DFT results

Within r2SCAN, As4FeMn3 (P2/m) is found to have a volume of 16.7 Å³/atom.
Within r2SCAN shifted to the HSE06 gap, SrBi2ZrO6 (R3) is found to have an onset of direct absorption at 1 per μm of 4.29 eV, a computed onset above band gap of 0.07 eV, an onset of direct absorption at 10 per μm of 4.33 eV, a direct absorption at 589 nm of 0.00 per μm and an efficiency of an ideal solar cell 0.5 μm thick by direct absorption of 0.0 %.
Within r2SCAN shifted to the HSE06 gap, F6HK (C2/m) is found to have a computed onset above band gap of 0.03 eV, an onset of direct absorption at 10 per μm of 5.04 eV, a direct absorption at 589 nm of 0.00 per μm and an efficiency of an ideal solar cell 0.5 μm thick by direct absorption of 0.0 %.
Within r2SCAN, the Mössbauer hyperfine parameters of 99Ru in BaC2Ru2 (Fddd) is found to have an isomer shift against Ru metal (Ru) of -0.20 mm/s, a quadrupole coupling (Ru) of 0.50 mm/s, a field gradient Vzz (Ru) of 6.41 ×10²¹ V/m² and a field gradient's asymmetry (Ru) of 0.67.